First-principles data

formula & symmetry & case & method & remark & result \\
\hline
ordered Ga$_{0.5}$Al$_{0.5}$BN$_2$ & P3m1, no. 156 & (11-20) slab, 4.3 Å film & DFT-PBE & - & ionization energy 4.97 eV \\
WNbS$_4$ & Pm, no. 6 & - & GFN1-xTB (tight binding) & - & volume 16.4 Å³/atom \\
Nb$_2$TaN$_3$ & P-6m2, no. 187 & neutral vacant N site (VN) (next to 3 Nb and 3 Ta), 24-atom cell & DFT-PBE & - & mean outward shift of the defect site's first shell of neighbours 0.013 Å; largest shift of a host atom 0.015 Å \\
MoTiN$_2$ & P-3m1, no. 164 & - & DFT-PBEsol & without LO-TO splitting & top optical phonon 622 cm-1 \\
PtSnMoSe6 & R3 & sheet, 2 layers & r2SCAN+rVV10 & doubtful: the cells may differ in a second way, such as a distortion that only some of them made, so their differences needn't come from the stated change & hole mass (harmonic mean over directions) 1.096 m_e \\
ZnSnSe$_2$ & R3m, no. 160 & free-standing 2D crystal, 3 layers & DFT (LDA) & - & cleavage energy 0.32 J/m2 \\
ordered Hf$_{0.5}$Zr$_{0.5}$Si$_2$ & Pmma, no. 51 & (100) slab, 3.7 Å film & vdW-DF-C09 & doubtful: it includes the strain energy of another functional's geometry & surface energy 1.99 J/m2 \\
In3Ga2AlAs6 & P3m1 & - & DFT-r2SCAN & - & computed widest gap near the Fermi level 0.306 eV; computed gap between filled and empty levels 0.306 eV \\
ZnMg$_2$O$_3$ & Immm, no. 71 & (001) slab, 9.1 Å film & DFT-HSE06 & - & ionization energy 5.28 eV \\
SnVS$_2$Se$_2$ & Pm, no. 6 & free-standing 2D crystal, 2 layers & PBE+D3(BJ) & - & net moment 0.13 μB/atom \\
Ti4AlC2As & P-6m2 & neutral Al vacancy, 32-atom cell, from the pure elements & DFT-r2SCAN & - & defect formation energy 2.95 eV \\
CoRhAl2 & P4/mmm & (110) surface, 4.2 Å film & SevenNet-0 (machine-learned potential) & - & surface energy 2.06 J/m2 \\
Ta$_2$O$_5$ & - & film, in (010) orientation,, about 13 Å thick, with Se for the outermost O & DFT-PBEsol & doubtful: the cell's symmetry or starting geometry may have kept it from a lower structure & work function 4.39 eV \\
Mg2SnO4 & Pbam & (100) surface, 5.2 Å film & PBEsol+D3 & - & ionization energy 6.54 eV \\
Sn$_2$Co$_3$Ag$_3$ & R-3m, no. 166 & - & DFT-PBE & - & lattice constant a 4.508 Å; lattice constant c 22.02 Å \\
ordered Sc$_{0.5}$Al$_{0.5}$N & Cm, no. 8 & - & DFT (LDA) & doubtful: it relaxed to a cell whose proportions differ from the given one's by over 8% & energy of formation -1.90 eV/atom \\